Formula  System  Method  Breaking Rh-O bond distance at the TS [Å]  Forming O-H bond distance at the TS [Å]  Rigid-slab imaginary frequency at the first-order saddle point, given as a positive number [1/cm]  Total net Bader charge of the adsorbed species in the TS geometry [e]  ZPVE correction to the forward barrier height [eV]
the reaction Rh(hfac)* + H* → Rh* + Hhfac* on Rh(100)  Hhfac: hexafluoroacetylacetone (enol), hfac: hexafluoroacetylacetonate  rev-vdW-DF2  2.62  1.44  988  -0.82  -0.07